| crystal | system | functional | remark | r(Ru–H) for the bond formed, product structure [angstrom] |
|---|---|---|---|---|
| amorphous Si3N4 with 4.3 NH2 and 4.3 NH per nm², carrying the product of N-H* + Ru(C6H6)(chd) → N-Ru(C6H6)(chd·H)* | reaction Ru(C6H6)(chd·H)* + H2 → RuH(C6H6)* + chd·H2, A = 1.16 nm² per cell | r2SCAN+rVV10 | its edge-sharing tetrahedra may be unusually reactive; one patch of a glass that a learned potential made; other bonds change too; the precursor's own reaction is doubtful; the slab has a lower form | 1.60 |
| methylated amorphous SiO2 (a model of SiOCH), with 2.8 Si-CH3 and 1.4 OH per nm², carrying the product of O-H* + Ru(dmbd)(CO)3 → O-Ru(CO)3(dmbd·H)* | reaction Ru(CO)3(dmbd·H)* + H2 → Ru(CO)2(dmbd·H)(H2)* + CO, A = 1.45 nm² per cell | r2SCAN+rVV10 | one patch of a glass that a learned potential made; the slab may have a lower form | 1.81 |